Rh(CH2CHCH2)(CH2CHCH)/Rh(111) | rev-vdW-DF2 | shortest bond from adsorbate Rh to surface Rh: 2.49 Å | shortest bond from adsorbate C to surface Rh: 2.08 Å | longest Rh-C bond length within the adsorbate: 2.19 Å | longest C-C bond length within the adsorbate: 1.46 Å